DFT results

crystal & symmetry & method & bulk modulus [GPa] \\
\hline
CdHgSTe & R3m, No. 160 & Stillinger-Weber (force field) & 49 \\